Calculations on CuScO2 (10-10) with a NiBr2 (0001) overlayer with r2SCAN+rVV10 with HSE06 band edges yield a VBM of the film relative to the substrate of -1.25 eV and a CBM of the film relative to the substrate of -1.62 eV.
With r2SCAN+rVV10 with HSE06 band edges, we obtain for Fe2O3 (01-12) with a PtF4 (100) overlayer a VBM of the film relative to the substrate of -0.511 eV and a CBM of the film relative to the substrate of -0.652 eV.
With r2SCAN+rVV10 with HSE06 band edges, we obtain for MoSe2 (0001) with a Nd2O3 (0001) overlayer (remark: 4f levels left out) a VBM of the film relative to the substrate of -1.39 eV and a CBM of the film relative to the substrate of 2.48 eV.
Calculations on SrO2 (001) with a CaNb2O6 (010) overlayer with r2SCAN+rVV10 with HSE06 band edges yield a VBM of the film relative to the substrate of -1.46 eV and a CBM of the film relative to the substrate of -0.881 eV.
With r2SCAN+rVV10 with HSE06 band edges, we obtain for ZnTe (110) with a cubic ZrO2 (110) overlayer a VBM of the film relative to the substrate of -2.77 eV and a CBM of the film relative to the substrate of 0.187 eV.
Calculations on ZnO (11-20) with a Bi2TeO6 (010) overlayer with r2SCAN+rVV10 with HSE06 band edges yield a VBM of the film relative to the substrate of -0.289 eV and a CBM of the film relative to the substrate of 0.156 eV.
With r2SCAN+rVV10 with HSE06 band edges, we obtain for La2SiO5 (100) with a K2O (111) overlayer a VBM of the film relative to the substrate of 1.11 eV and a CBM of the film relative to the substrate of -1.91 eV.
Calculations on KH (100) with a Sr2Si (001) overlayer with r2SCAN+rVV10 with HSE06 band edges yield a VBM of the film relative to the substrate of 3.57 eV and a CBM of the film relative to the substrate of -0.147 eV.